First-principles data

transition-state theory on r2SCAN+rVV10 run on OH-terminated amorphous HfO₂ (6.7 OH nm⁻²), reaction [C6H4FN]H* + Hf(NMe2)4 → [C6H4FN]Hf(NMe2)3* + HNMe2 (Hf(NMe2)4 = tetrakis(dimethylamido)hafnium) at a full inhibitor layer of FC6H4NH2 (bound by FC6H4NH2 + OH* → C6H5NF* + H2O; 3.3 per nm²), less one molecule per cell,, 1.19 nm² supercell, gas pressure 10 Pa (remark: not checked against measurements; one patch of a glass that a learned potential made; other bonds change too; with estimated vibrations) finished: log10(net TOF / s⁻¹) at 150 °C, without competing reactions = -2.7, log10(net TOF / s⁻¹) at 250 °C, without competing reactions = -3.3, log10(net TOF / s⁻¹) at 350 °C, without competing reactions = -3.7
transition-state theory on rev-vdW-DF2//r2SCAN+rVV10 run on W(110) (clean surface), reaction [C2H5O]* + HfI4 → I* + [C2H5O]HfI3 at a full inhibitor layer of ethanol (bound by EtOH → C2H5O* + ½ H2; 6.7 per nm²), less one molecule per cell,, 1.48 nm² supercell, gas pressure 10 Pa (remark: not checked against measurements; from a constrained structure, not a true saddle; the reference layer relaxed to a lower form; the separated products may be too high; the top may be a constrained point on the way into the layer; with estimated vibrations) finished: log10(net TOF / s⁻¹) at 250 °C, without competing reactions = -16.9, log10(net TOF / s⁻¹) at 350 °C, without competing reactions = -14.5
transition-state theory on rev-vdW-DF2//r2SCAN+rVV10 run on bare Ru(0001), reaction C6H17N2Si* → CH2* + C5H15N2Si* at a full inhibitor layer of bis(dimethylamino)dimethylsilane (bound by SiMe2(NMe2)2 → SiC6H17N2* + ½ H2; 1.9 per nm²), 1.57 nm² cell (remark: r2SCAN+rVV10 missed its lab check on layers' densities and losses; with estimated vibrations) finished: Arrhenius parameter Ea for the forward rate constant at 250 °C = 0.17 eV, log10(kf/s⁻¹) at 250 °C = 11.2, log10 of the gross forward rate per site in s⁻¹ at 250 °C, not corrected for the reverse reaction = 11.2
transition-state theory on r2SCAN+rVV10 run on clean (100) surface of TiN, reaction MoCl5 → MoCl4* + Cl* at a full inhibitor layer of benzenethiol (bound by PhSH → C6H5S* + ½ H2; 2.8 per nm²), 1.78 nm² supercell, gas pressure 10 Pa (remark: not checked against measurements; a lower path may exist; from a constrained structure, not a true saddle; the inhibitors move aside, over an unknown barrier; the rate leaves out the wait in a deeper state, so may be far too fast; the top may be a constrained point on the way into the layer; with estimated vibrations) finished: Arrhenius activation energy Ea with the adsorbed state as initial state, T = 400 °C = 2.42 eV, log10 of the pre-exponential factor for the reaction from the adsorbed state in s⁻¹ at 400 °C = 14.6, lg(k/s⁻¹) for the reaction starting from the adsorbed state, 400 °C = -3.6, common logarithm of the rate coefficient for the reverse process (per second) at 400 °C = -5.0, decadic logarithm of the reaction probability per incident molecule at 400 °C = -0.3